DFT results

r2SCAN meta-GGA run on InAlP2(P-4m2):S_P 1.56%, 3.4×10²⁰ cm⁻³, ordered alloy, periodic array of neutral dopants, at the undoped r2SCAN lattice, site symmetry mm2 (remark: not checked against measurements) finished: mean NN distance dNN of S = 2.546 Å, distance from S to its closest neighboring atom = 2.422 Å, maximum nearest-neighbour distance of S = 2.670 Å, shift of S away from its nominal lattice site = 0.02 Å, average distance from the original host atom to its nearest neighbors before substitution = 2.463 Å